At the DD-r2SCANH with spin-orbit coupling level, AlRhO3 (P63/mmc) shows a calculated E_gap of 4.03 eV.

According to PBEsol, KLi4Sb4 (Immm) has an average volume per atom of 22.9 Å3/atom.

According to r²SCAN, Ni2TiIn (Fm-3m) has a net magnetization of 0.00 μB/atom.

At the HSE06+D3 level, LiAsTe2 (R-3m) shows a calculated E_gap of 1.12 eV.